Calculated properties

## Zn₂BeF₆ (C222)
PBE+D3(BJ) results
remark: doubtful: it includes the strain energy of another functional's geometry
energy of mixing ΔE_mix (reference states: BeF₂ and ZnF₂, both in space group P6222): -20.21 meV atom⁻¹